| Compound | Space group | Theory | E_f [eV atom⁻¹] |
|---|---|---|---|
| ZnCdHgO3 | C2/m | r2SCAN | -1.03 |